DFT results

LaSc3Al4O12 (Im-3m) was studied in MACE-MPA-0 (machine-learned potential) (remark: doubtful: the cell and its end members may not have kept one structure), where its energy of mixing from LaAlO3 and ScAlO3 in the Pm-3m structure equals 14.20 meV/atom.